First-principles data

When CH3CH(CH3)OH(ads) → CH3CH(CH3)O(ads) + H(ads) on Mo(110) at a Br precoverage of 5.3 nm⁻² (1.12 nm² surface supercell) is calculated with harmonic transition-state theory on r2SCAN+rVV10//rev-vdW-DF2 (remark: the same calculation in rev-vdW-DF2 missed its lab check on clean surfaces' barriers; the layer rearranges into a higher form than its reference, and a lower one may exist; may be too fast, as any rise to the separated fragments isn't counted), the log10(kf/s⁻¹) at 200 °C is 9.9, the log10(kf/s⁻¹) at 300 °C is 10.5 and the log10(kf/s⁻¹) at 400 °C is 11.0. When the band of the skeletal bend at C bonded to three C and N (mixed with the skeletal bend at SiH2 bonded to N and O; the 3rd highest in wavenumber of 3 such; one mode per cell) at the reacting site before the step O-SiH2(NHtBu)* + H2O → O-SiH2(OH)* + tBuNH2 (earlier: SiH2(NHtBu)2 binds at O-H and loses NHtBu as tBuNH2) on amorphous InGaZnO4 with 6.9 OH/nm² (1.2 nm² supercell) is calculated with r2SCAN+rVV10 (remark: such values missed their lab check in r2SCAN+rVV10; one small patch, and a learned potential made the glass), the ω_harm is 338 cm-1 and the harmonic frequency with H replaced by D is 291 cm-1. We ran r2SCAN+rVV10 on the etch step (*Ge)2(*GeH)Ge(SH) + H2O(g) + H2O(g) → (*Ge)(*GeH)Ge(OH)(SH) + *GeH + H2O(g) (H2O breaking the Ge-Ge back bond, with a second H2O as the proton's relay) on Ge(100)-(2×1):H,SH in which every dimer carries one SH and one H and every SH sits on the same side of the row (initial geometry of the site Ge: Ge–S 2.26 Å, Ge–Ge 2.45, 2.46 and 2.50 Å, 1.28 nm² in-plane cell) (remark: not checked against measurements) and found that its E_coads of both molecules before reaction (negative if bound) is -1.02 eV, its ΔE_rxn (separated reactants → separated products) is 0.68 eV, its E_rxn at the best site found, isolated reactants to isolated products is 0.49 eV and its energy of the adsorbed products relative to the separated reactants, before desorption is 0.11 eV. We ran PBEsol ΔSCF on r2SCAN geometries on an Al atom (bonded to 1 O at 1.93 Å and 7 Ti at 2.74 to 3.10 Å; 3.1 Å from the defect's centre; in the electrode's outer plane) at a Ti vacancy (in the electrode's outer plane) in a stack of amorphous HfO2 sandwiched between Ti3AlC(001) electrodes (remark: atoms' shifts narrowly missed their lab check; one small model of the interface; the stack's own moments are left out; the frozen core made Al's shifts 12% off in test molecules) and found that its ΔBE of Al 2p (reference: mean line inside the electrode, defect absent) is 0.32 eV, its initial-state Al 2p CLS vs. the mean electrode-interior line without the defect is 0.39 eV and its Al 2p final-state shift vs. the mean peak position in the electrode interior in the absence of the defect is -0.07 eV. When Mg on Si's site next to Mg on Si's site in 4H-SiC [P63mc] (on the quasi-cubic site of Si and the quasi-cubic site of Si, net spin 2 μB at charge -2 and 1 μB at charge -3) is calculated with r²SCAN (remark: the spin is unsure; the pair isn't bound at some charges; such values missed their lab check), the emission FWHM at 0 K for electron capture in charge state -2 is 0.30 eV and the full width at half maximum of the emission band at 0 K for hole capture at charge -3 is 0.27 eV. When the recoil ejection of H2O from the surface of bare low-quartz SiO2(0001), reconstructed with surface siloxane bridges, plus 7.0 added HF per nm² (0 K, 1.44 nm² cell, kick of H2O as one unit along the outward surface normal, not covalently bound, O 0.60 Å beneath the topmost atom) is calculated with HSE06 on r2SCAN geometries (remark: not checked against measurements), the unrelaxed removal energy of neutral H2O (all atoms fixed) is 0.71 eV. We ran PBEsol on r2SCAN+rVV10 geometries on a free-standing (100) film of 6 cation layers cut from polar orthorhombic (Pca21) HfO2 (polar axis c, with 1 × (O replaced by NH) on each face per 25 Å² cell) (remark: not checked against measurements; the bare film is only metastable) and found that its formation energy per NH replacing one O of the pristine slab, using NH3 and producing H2O (negative if favorable) is 0.961 eV. When Ca_i in Si-rich a-SiN:H with 13 at.% H (EF = E_CBM − Eg/2) is calculated with HSE06 on r2SCAN geometries (remark: not checked against measurements; the glass is a bond-switching model; no lower charge was tried), the energetically favored charge state is 0.00 e. When an In atom (bonded to 6 O; 3.78 Å from the defect) at an O vacancy holding one H (charge -1; as H on metal; the missing O was bonded to 1 In, 1 Ga and 1 Zn; nearest metals In at 1.7 Å, Ga at 1.8 Å, Ga at 2.7 Å, Ga at 3.1 Å and In at 3.7 Å) in amorphous mixed oxide of indium, gallium and zinc in the atomic proportions 3:2:1 is calculated with HSE06 on r2SCAN geometries (remark: such values missed their lab check, which had only other elements; a learned potential made the glass; metals trap two of the electrons, and in HSE06 such forms are almost never as stable as charge +1; includes a lasting rearrangement of the glass), the ¹¹⁵In quadrupole coupling C_Q (eQV_zz/h) is -193 MHz. We ran LAK with a full core hole on r2SCAN geometries on an O atom (neighbours Ga at 1.88 Å (which has 4 O), Ga at 1.90 Å (4 O), Zn at 2.04 Å (4 O), In at 2.29 Å (5 O)) in amorphous mixed oxide of indium, gallium and zinc in the atomic proportions 2:1:2 (pristine structure from quench run 5, 1 eV line broadening, absolute energy scale set by the measured peak of ZnO) (remark: not checked against measurements; a learned potential made the glass) and found that its peak absorption cross section at the oxygen K edge (1st peak out of 2) is 1.07 Mb and its O K-edge XAS peak cross-section (peak 2 of 2) is 0.97 Mb. When an In atom (with a share of the trapped electrons; neighbours O at 2.15, 2.17 and 2.31 Å; nearest metal In at 2.99 Å; 1.66 Å from the defect) at an O vacancy with one H 2.5 Å away (charge -1; as H on metal; the missing O was bonded to 3 In; the metals nearest to the vacant site are In at 1.7 Å, In at 2.0 Å, In at 2.5 Å, In at 3.3 Å and In at 4.0 Å) in amorphous In2O3 is calculated with r2SCAN ΔSCF (remark: not checked against measurements; a learned potential made the glass; it may ionize in a larger cell; metals trap two of the electrons, and in HSE06 such forms are almost never as stable as charge +1; without the cell's charged background, about 0.2 eV higher per unit of positive charge), the In 3d core-level binding energy shift relative to the In average in the defect-free film is -0.33 eV. We ran r2SCAN+rVV10 on the reaction O-Sn(OMe)3* + H2O → O-Sn(OH)(OMe)2* + MeOH (co-reactant's ligand exchange; following O-H* + Sn(OMe)4 → O-Sn(OMe)3* + MeOH; the grafted Sn is bonded to one O and one OH of the surface) on hydroxylated wurtzite ZnO(0001), with 5.6 bridging OH per nm² (1.08 nm² cell) (remark: the polar slab has an unscreened field) and found that its d(H–O) at the TS (bond formed) is 1.24 angstrom, its d(Sn–O) at the TS (bond formed) is 2.18 angstrom, its TS bond length of the O–H bond that is cleaved is 1.21 angstrom, its TS bond length of the Sn–O bond that is cleaved is 2.16 angstrom and its lower bound on the imaginary frequency of the transition state is 779 cm-1. When the band of the Si-H stretch of SiH bonded to three Si (one mode per cell) at the reacting site before the step O-H* + O-HfCl3* → (O)2HfCl2* + HCl (earlier: HfCl4 binds at O-H and loses Cl as HCl) on Si(100)-(2×1), with one OH and one H on each dimer, and every OH on the same side of the row (1.2 nm² cell) is calculated with r2SCAN+rVV10 (remark: not checked against measurements), the IIR per cell (E ⊥ surface) is 7.2 km/mol. We ran DD-RSH-CAM on the Au interstitial in ordered Hf0.5Zr0.5O2 [Cmmm] and found that its d_min(Au–O), q = +5 is 1.95 angstrom, its d_min(Au–O), q = +4 is 1.96 angstrom, its d_min(Au–O), q = +3 is 1.96 angstrom, its d_min(Au–O), q = +1 is 2.00 angstrom and its d_min(Au–O), q = -1 is 2.35 angstrom. We ran RPBE//rev-vdW-DF2 on the reaction CH4* → CH3* + H* on Al/Co-terminated CoAl(110) precovered with 6.6 Al(CH3) per nm² (0.91 nm² cell) (remark: not checked against measurements; the layer rearranges into a higher form than its reference, and a lower one may exist) and found that its ΔE_rxn (species adsorbed separately) is 1.58 eV. When the Pt(111)/wz-AlN(0001)/Pt(111) heterostructure under short-circuit conditions (8 cation planes thick, fcc Pt strained to fit the film, abrupt single-domain model, with 1/3 N removed and 1/3 O added for each outermost cation at its top interface, polarized toward the top interface, planes counted from the interface that the polarization points away from) is calculated with r2SCAN+rVV10 (remark: not checked against measurements; an electrode reconstructed), the out-of-plane polar offset Δz(cation–anion) at cation plane 1 is 0.50 angstrom, the out-of-plane polar offset Δz(cation–anion) at cation plane 2 is 0.57 angstrom, the out-of-plane polar offset Δz(cation–anion) at cation plane 3 is 0.58 angstrom, the out-of-plane polar offset Δz(cation–anion) at cation plane 4 is 0.58 angstrom, the out-of-plane polar offset Δz(cation–anion) at cation plane 5 is 0.58 angstrom and the out-of-plane polar offset Δz(cation–anion) at cation plane 6 is 0.58 angstrom.